Simulation summary

[r²SCAN] Si2CGe [P3m1], P on the Ge site, 1/9 substitution: substitutional energy = -0.7 eV
[PBE] Ga3Al2P5 [R3m]: unit-cell parameter a = 3.895 Å, unit-cell parameter c = 47.69 Å, theoretical density = 3.323 g cm⁻³, ⟨dNN⟩ = 2.383 Å, shortest nearest-neighbor distance = 2.381 Å
[PBEsol] HfTiN (010) [Cmmm], t_film = 11.2 Å: work function φ = 3.6 eV
[PW91] B2 HfCo (110) [Pm-3m], t_film = 6.7 Å (remark: doubtful: it includes the strain energy of another functional's geometry): specific surface energy = 1.9 J/m^2